r2SCAN and r2SCAN+rVV10 run on BaZnOTe in P6_3mc, hexagonal (remark: signs depend on the cell's orientation) finished: electrons' part of the Pockels coefficient (r33) = 1.11 pm/V, electrons' part of the Pockels coefficient (r51) = -0.09 pm/V, electrons' part of the Pockels coefficient (r13) = -0.07 pm/V
r²SCAN run on B2SeS2 in I4_1md, tetragonal (remark: signs depend on the cell's orientation) finished: electrons' part of the Pockels coefficient (r13) = -0.24 pm/V, electrons' part of the Pockels coefficient (r51) = -0.26 pm/V, electrons' part of the Pockels coefficient (r33) = -0.44 pm/V
r2SCAN and r2SCAN+rVV10 run on MoSeS in P-6m2 (remark: signs depend on the cell's orientation) finished: electrons' part of the Pockels coefficient (r22) = 0.18 pm/V
r²SCAN run on Ga4SnS7 in Pc, monoclinic (remark: signs depend on the cell's orientation) finished: electrons' part of the Pockels coefficient (r33) = -1.83 pm/V, electrons' part of the Pockels coefficient (r23) = 0.80 pm/V, electrons' part of the Pockels coefficient (r31) = -0.20 pm/V, electrons' part of the Pockels coefficient (r51) = 0.63 pm/V, electrons' part of the Pockels coefficient (r11) = 0.05 pm/V, electrons' part of the Pockels coefficient (r13) = 0.63 pm/V
r²SCAN run on K2Pb2O3 in I2_13, cubic (remark: signs depend on the cell's orientation) finished: electrons' part of the Pockels coefficient (r41) = 0.17 pm/V
r²SCAN run on CaZnO2 in Pna2_1, orthorhombic (remark: signs depend on the cell's orientation) finished: electrons' part of the Pockels coefficient (r33) = 1.30 pm/V, electrons' part of the Pockels coefficient (r13) = 0.19 pm/V, electrons' part of the Pockels coefficient (r23) = 0.10 pm/V, electrons' part of the Pockels coefficient (r51) = 0.20 pm/V, electrons' part of the Pockels coefficient (r42) = 0.10 pm/V
r²SCAN run on IrSbS in Pca21 (remark: signs depend on the cell's orientation) finished: electrons' part of the Pockels coefficient (r23) = 0.49 pm/V, electrons' part of the Pockels coefficient (r42) = 0.48 pm/V, electrons' part of the Pockels coefficient (r51) = 0.11 pm/V, electrons' part of the Pockels coefficient (r13) = 0.11 pm/V, electrons' part of the Pockels coefficient (r33) = 0.01 pm/V
r²SCAN run on beta1-K2ThF6 (remark: signs depend on the cell's orientation) finished: electrons' part of the Pockels coefficient (r11) = 0.34 pm/V
r2SCAN and r2SCAN+rVV10 run on Ag2MgSiTe4 in I-42m (remark: signs depend on the cell's orientation) finished: electrons' part of the Pockels coefficient (r63) = 5.39 pm/V, electrons' part of the Pockels coefficient (r41) = 4.82 pm/V
r²SCAN run on CaBi2SnO6 in R3, rhombohedral (remark: signs depend on the cell's orientation) finished: electrons' part of the Pockels coefficient (r51) = -1.12 pm/V, electrons' part of the Pockels coefficient (r13) = -1.06 pm/V, electrons' part of the Pockels coefficient (r33) = -0.75 pm/V, electrons' part of the Pockels coefficient (r22) = -0.49 pm/V, electrons' part of the Pockels coefficient (r41) = 0.00 pm/V, electrons' part of the Pockels coefficient (r11) = -0.25 pm/V
r²SCAN run on ZnBeS2 in Pna2_1, orthorhombic (remark: signs depend on the cell's orientation) finished: electrons' part of the Pockels coefficient (r33) = 1.12 pm/V, electrons' part of the Pockels coefficient (r23) = -0.46 pm/V, electrons' part of the Pockels coefficient (r42) = -0.46 pm/V, electrons' part of the Pockels coefficient (r51) = -0.37 pm/V, electrons' part of the Pockels coefficient (r13) = -0.38 pm/V
r2SCAN and r2SCAN+rVV10 run on CuAlTe2 (copper aluminium ditelluride) in I-42d, tetragonal (remark: signs depend on the cell's orientation) finished: electrons' part of the Pockels coefficient (r41) = -1.88 pm/V, electrons' part of the Pockels coefficient (r63) = -1.87 pm/V
r²SCAN run on Ag3PtF7 in Cm, monoclinic (remark: signs depend on the cell's orientation) finished: electrons' part of the Pockels coefficient (r31) = 2.94 pm/V, electrons' part of the Pockels coefficient (r53) = 3.15 pm/V, electrons' part of the Pockels coefficient (r33) = -1.48 pm/V, electrons' part of the Pockels coefficient (r51) = -1.44 pm/V, electrons' part of the Pockels coefficient (r13) = -1.58 pm/V, electrons' part of the Pockels coefficient (r62) = 0.03 pm/V
r²SCAN run on rhombohedral barium metatitanate in R3m, rhombohedral (remark: signs depend on the cell's orientation) finished: electrons' part of the Pockels coefficient (r33) = -3.46 pm/V, electrons' part of the Pockels coefficient (r51) = -1.17 pm/V, electrons' part of the Pockels coefficient (r13) = -1.07 pm/V, electrons' part of the Pockels coefficient (r22) = -0.16 pm/V
r2SCAN and r2SCAN+rVV10 run on defect chalcopyrite HgIn2Te4 in I-4 (remark: signs depend on the cell's orientation) finished: electrons' part of the Pockels coefficient (r41) = -6.16 pm/V, electrons' part of the Pockels coefficient (r63) = -6.04 pm/V, electrons' part of the Pockels coefficient (r51) = 0.88 pm/V, electrons' part of the Pockels coefficient (r13) = 0.86 pm/V
r²SCAN run on CaHfO3 (calcium hafnium oxide) in P4mm, tetragonal (remark: signs depend on the cell's orientation) finished: electrons' part of the Pockels coefficient (r51) = -0.74 pm/V, electrons' part of the Pockels coefficient (r33) = -0.45 pm/V, electrons' part of the Pockels coefficient (r13) = -0.71 pm/V
r²SCAN run on Li2Si2O5 (LS2) in Ccc2, orthorhombic (remark: signs depend on the cell's orientation) finished: electrons' part of the Pockels coefficient (r33) = -0.14 pm/V, electrons' part of the Pockels coefficient (r13) = 0.01 pm/V, electrons' part of the Pockels coefficient (r51) = 0.01 pm/V, electrons' part of the Pockels coefficient (r42) = -0.07 pm/V, electrons' part of the Pockels coefficient (r23) = -0.07 pm/V
r2SCAN and r2SCAN+rVV10 run on NaInBr4 in P2_12_12_1, orthorhombic (remark: signs depend on the cell's orientation) finished: electrons' part of the Pockels coefficient (r63) = 0.25 pm/V, electrons' part of the Pockels coefficient (r41) = 0.25 pm/V, electrons' part of the Pockels coefficient (r52) = 0.25 pm/V
r²SCAN run on ordered Mg0.8Cd0.2S in P3m1, trigonal (remark: signs depend on the cell's orientation) finished: electrons' part of the Pockels coefficient (r33) = 0.24 pm/V, electrons' part of the Pockels coefficient (r22) = 0.35 pm/V, electrons' part of the Pockels coefficient (r13) = -0.32 pm/V, electrons' part of the Pockels coefficient (r51) = -0.31 pm/V
r²SCAN run on Ca2TaN3 in Cmc2_1, orthorhombic (remark: signs depend on the cell's orientation) finished: electrons' part of the Pockels coefficient (r23) = -0.54 pm/V, electrons' part of the Pockels coefficient (r42) = -0.52 pm/V, electrons' part of the Pockels coefficient (r33) = 1.31 pm/V, electrons' part of the Pockels coefficient (r13) = -0.17 pm/V, electrons' part of the Pockels coefficient (r51) = -0.16 pm/V
r²SCAN run on orthorhombic lanthanum dititanate in Cmc2_1, orthorhombic (remark: signs depend on the cell's orientation) finished: electrons' part of the Pockels coefficient (r33) = -1.38 pm/V, electrons' part of the Pockels coefficient (r51) = -1.02 pm/V, electrons' part of the Pockels coefficient (r13) = -0.98 pm/V, electrons' part of the Pockels coefficient (r23) = 0.21 pm/V, electrons' part of the Pockels coefficient (r42) = 0.20 pm/V
r2SCAN and r2SCAN+rVV10 run on CaAu2GeS4 in I222 (remark: signs depend on the cell's orientation) finished: electrons' part of the Pockels coefficient (r41) = 1.02 pm/V, electrons' part of the Pockels coefficient (r52) = 0.84 pm/V, electrons' part of the Pockels coefficient (r63) = 0.85 pm/V
r²SCAN run on oxide argyrodite Li6O(PO4)Br (remark: signs depend on the cell's orientation) finished: electrons' part of the Pockels coefficient (r41) = 0.07 pm/V
r²SCAN run on Be2GeSiAs4 in I-4 (remark: signs depend on the cell's orientation) finished: electrons' part of the Pockels coefficient (r63) = -1.59 pm/V, electrons' part of the Pockels coefficient (r41) = -1.59 pm/V, electrons' part of the Pockels coefficient (r13) = 0.04 pm/V, electrons' part of the Pockels coefficient (r51) = 0.04 pm/V
r2SCAN and r2SCAN+rVV10 run on CdZnTe2 in I-42d (remark: signs depend on the cell's orientation) finished: electrons' part of the Pockels coefficient (r63) = -4.10 pm/V, electrons' part of the Pockels coefficient (r41) = -4.16 pm/V
r²SCAN run on LiMgAlF6 in P321 (remark: signs depend on the cell's orientation) finished: electrons' part of the Pockels coefficient (r41) = 0.00 pm/V, electrons' part of the Pockels coefficient (r11) = -0.02 pm/V
r2SCAN and r2SCAN+rVV10 run on Ag2MgSiSe4 in I-42m, tetragonal (remark: signs depend on the cell's orientation) finished: electrons' part of the Pockels coefficient (r41) = 0.97 pm/V, electrons' part of the Pockels coefficient (r63) = 1.08 pm/V
r²SCAN run on Mg2ZnMoN4 in I-42m (remark: signs depend on the cell's orientation) finished: electrons' part of the Pockels coefficient (r41) = 1.55 pm/V, electrons' part of the Pockels coefficient (r63) = 1.27 pm/V
r²SCAN run on CaSbF5 in Cc, monoclinic (remark: signs depend on the cell's orientation) finished: electrons' part of the Pockels coefficient (r42) = 0.34 pm/V, electrons' part of the Pockels coefficient (r33) = 0.38 pm/V, electrons' part of the Pockels coefficient (r62) = -0.01 pm/V, electrons' part of the Pockels coefficient (r53) = -0.37 pm/V, electrons' part of the Pockels coefficient (r23) = 0.33 pm/V, electrons' part of the Pockels coefficient (r11) = 0.50 pm/V
r²SCAN run on NaBrO3 (sodium bromate) in P2_13, cubic (remark: signs depend on the cell's orientation) finished: electrons' part of the Pockels coefficient (r41) = -0.24 pm/V
r²SCAN run on chalcopyrite AgGaS2 in I-42d (remark: signs depend on the cell's orientation) finished: electrons' part of the Pockels coefficient (r41) = -1.61 pm/V, electrons' part of the Pockels coefficient (r63) = -1.53 pm/V
r2SCAN and r2SCAN+rVV10 run on NaBaP in P-62m, hexagonal (remark: signs depend on the cell's orientation) finished: electrons' part of the Pockels coefficient (r11) = -2.91 pm/V